CuHg₂AlSe₄ (I-42m)
functional: r2SCAN meta-GGA
density: 6.623 g/cm³
mean distance to the nearest neighbour: 2.483 Å
lattice constant a: 5.828 Å
lattice constant c: 11.92 Å
mean distance from the Al site to its 4 nearest neighbours: 2.418 Å

Ga4CN2O (I-42m)
functional: r²SCAN+D4
static dielectric constant: 11.2